According to RPBE, diffusion of the interstitial N along the Σ11 (113)[1-10] symmetric tilt grain boundary in fluorite NiSi2 (remark: not checked against measurements; some host atoms leave their sites in the lowest form) has a migration activation energy Ea,m parallel to [1-10] of 1.43 eV, a migration activation energy Ea,m parallel to [33-2] of 1.43 eV, an excess migration barrier over bulk for the easiest direction of 1.10 eV and a migration barrier in the easiest direction minus the bulk's, plus the segregation energy of -0.55 eV.